Simulation summary

a (331)-oriented TiW surface [Fd-3m] was studied in DFT (r2SCAN), where its vacuum work function equals 4.0 eV.

a (110)-oriented Sc2Ir6B surface [Fm-3m] was studied in DFT (r2SCAN), where its vacuum work function equals 4.5 eV.

Within DFT (r2SCAN), the (20-25) surface of Ti2TaMo2 [R-3m] is found to have a vacuum work function of 3.6 eV.

Within DFT (r2SCAN), a (001)-oriented Ti5Se surface [C2/m] is found to have a vacuum work function of 3.6 eV.

a (101)-oriented Ta2V2C3 surface [C2/m] was studied in DFT (r2SCAN), where its vacuum work function equals 3.6 eV.

Within DFT (r2SCAN), a (0001)-oriented Nb2Mo3Ga3 surface [P63/mcm] is found to have a vacuum work function of 3.8 eV.

Within DFT (r2SCAN), a (111)-oriented Zr8N7 surface [C2/m] is found to have a vacuum work function of 3.2 eV.

a (20-1)-oriented Rh2PtSn4 surface [C2/m] was studied in DFT (r2SCAN), where its vacuum work function equals 4.3 eV.

Within DFT (r2SCAN), the (011) surface of Mn6Fe7 [P-1] is found to have a vacuum work function of 3.8 eV.

a (111)-oriented TaNb2Si2 surface [P4/mbm] was studied in DFT (r2SCAN), where its vacuum work function equals 4.4 eV.

a (01-12)-oriented Ti11B24As surface [R-3m] was studied in DFT (r2SCAN), where its vacuum work function equals 4.2 eV.

Within DFT-PBEsol, a (11-1)-oriented Ni5B2 surface [C2/c] (no spin) is found to have a vacuum work function of 5.0 eV.